HISS predicts that interstitial H near the interface of amorphous HfO2 on amorphous In3GaZn2O8 (1.7 Å into the amorphous HfO2 from interface 1, bonded to 1 O at charge +1, bonded to 1 In + 1 Zn at charge -1) (remark: one site in one model; shallow levels aren't counted) has a stable charge across the gap of amorphous In3GaZn2O8 of 1 e.

hybrid DFT (HSE06) predicts that missing O atom near the interface of amorphous Al2O3 with amorphous In3GaZn2O8 (in the amorphous Al2O3, 0.4 Å away from interface 1) (remark: one site in one model; shallow levels aren't counted; a lower structure may be missing) has a stable charge across the gap of amorphous In3GaZn2O8 of 2 e.